compound & symmetry & case & functional & remark & isotropic part of the ²⁹Si hyperfine tensor [MHz] & b(²⁹Si) (A∥ = a + 2b) [MHz] \\
\hline
4H-SiC & - & Cl_C–Sc_Si center, 4H polytype, charge +1, spin 1/2, on the quasi-cubic site of C and the quasi-cubic site of Si, about Cs symmetry, nucleus: Si with 4 C at 1.87 to 1.90 Å, 3.15 Å from the atom with the most spin, mean of 2 alike & PBEsol on HSE06 geometries & the isotropic part lacks core polarization & -31.0 & -1.39 \\
Si-I & - & Ag_Si–H_i center, charge 0, spin 1, about C3v symmetry, nucleus: Si with 4 Si at 2.35 to 2.36 Å, 5.8 Å from the atom with the most spin, mean of 6 alike & HSE06 & not fully relaxed; the isotropic part lacks core polarization & -3.97 & -1.01 \\
HfSiO4 & I4_1/amd & Bi_Hf defect, charge 0, spin 1/2, about D2d symmetry, nucleus: Si with 4 O at 1.62 to 1.63 Å, 3.03 Å from the atom with the most spin, mean of 2 alike & HSE06 & the isotropic part lacks core polarization & 5.26 & -0.54 \\
β-Si3N4 & P63/m & Hf on Si's site next to Si on N's site, charge -2, spin 1/2, on the N site with 3 Si at a mean 1.74 Å, about C1 symmetry, nucleus: Si with 3 N at 1.75 to 1.87 Å and 1 Si at 2.46 Å, 2.46 Å from the atom with the most spin & PBEsol on HSE06 geometries & the isotropic part lacks core polarization & 6.23 & -1.20 \\
alpha-quartz SiO2 & P3_221 & Al_Si–Li_i center, charge -1, spin 1/2, about C1 symmetry, nucleus: Si with 4 O at 1.63 to 1.70 Å and 1 Li at 2.62 Å, 2.65 Å from the atom with the most spin & DD-PBE0 on HSE06 geometries & this charge is never the stable one; the isotropic part lacks core polarization & -86.3 & -13.1 \\
zinc-blende SiGe & - & interstitial vanadium, an ordered alloy, charge +1, spin 2, about Td symmetry, nucleus: Si with 4 Ge at 2.40 Å, 4.62 Å from the atom with the most spin, mean of 12 alike & r²SCAN on HSE06 geometries & the ground state is unsure; a mean over unlike nuclei or directions; the isotropic part lacks core polarization & -3.19 & -0.08 \\